Simulation summary

Formula & Case & Method & Remark & Result \\
\hline
oxygen vacancy in amorphous indium–tin oxide (In:Sn atomic ratio 5:1) & mean of the values at the individual sites & HSE06 & a learned potential made the glass; not checked against measurements & lowest single-step vacancy migration energy, charge state +2 0.70 eV \\
F dopant at the O site of amorphous Ga-Zn-O with cation ratio Ga:Zn = 1:1 & mean of the values at the individual sites & HSE06 (relaxed in HSE06) & a learned potential made the glass; not checked against measurements; a lower hop is often missed; one hop doesn't show how mobile it is & minimum migration barrier for a single F hop in the +1 charge state 1.57 eV \\
interstitial H in amorphous In-Hf oxide (In:Hf = 5:1) & mean over sites & r2SCAN & a learned potential made the glass; not checked against measurements & lowest single-step proton hopping barrier between O atoms, charge state +1 0.66 eV \\
interstitial H in amorphous In-Si oxide (In:Si = 14:1) & mean over sites & r2SCAN & a learned potential made the glass; not checked against measurements & lowest single-step proton hopping barrier between O atoms, charge state +1 0.59 eV \\
an interstitial N2 molecule in amorphous InGaZnO4 of low density (5.53 g/cm³) & mean over sites beside voids & HSE06 (relaxed in HSE06) & a learned potential made the glass; not checked against measurements; a lower hop is often missed; one hop doesn't show how mobile it is & minimum E_a for one intersite jump of N2 (q = 0) 1.86 eV \\
amorphous In2O3 with one O atom replaced by Cl & mean of the values at the individual sites & HSE06 (relaxed in HSE06) & a learned potential made the glass; not checked against measurements; a lower hop is often missed; one hop doesn't show how mobile it is & minimum migration barrier for a single Cl hop in the +1 charge state 1.10 eV \\
Cl_O in amorphous In-Ga-Zn-O (In:Ga:Zn = 1:1:4) & mean of the values at the individual sites & DD-PBE0 & a learned potential made the glass; not checked against measurements; a lower hop is often missed; one hop doesn't show how mobile it is & minimum migration barrier for a single Cl hop in the +1 charge state 1.32 eV \\
H at an interstitial site in amorphous Al-Sn-Zn oxide (Al:Sn:Zn = 1:2:4 at. ratio) & mean of the values at the individual sites & HSE06 & a learned potential made the glass; not checked against measurements; in r2SCAN it would probably ionise first at some sites & smallest activation energy for an elementary H jump between metal cations, charge state -1 0.73 eV \\
O at an interstitial site in amorphous In-Ga-Zn oxide (In:Ga:Zn = 1:1:2 at. ratio) & mean of the values at the individual sites & DD-PBE0 & a learned potential made the glass; not checked against measurements; it may sooner change its charge at most sites; a lower hop is often missed & lowest single-hop barrier (charge 0, the O-O bond passes to another pair of O) 1.53 eV \\
N2_i molecule in a-In-Ga-Zn-O at an In:Ga:Zn atomic ratio of 10:1:1 & mean across sites adjacent to voids & HSE06 & a learned potential made the glass; not checked against measurements; a lower hop is often missed; one hop doesn't show how mobile it is & minimum E_a for one intersite jump of N2 (q = 0) 1.31 eV \\
H at an interstitial site in amorphous In-Al-Zn oxide (In:Al:Zn = 3:1:2 at. ratio) & mean of 6 sites, each with 2 In nearest neighbours & HSE06 & a learned potential made the glass; not checked against measurements; in r2SCAN it would probably ionise first at some sites & smallest activation energy for an elementary H jump between metal cations, charge state -1 0.80 eV \\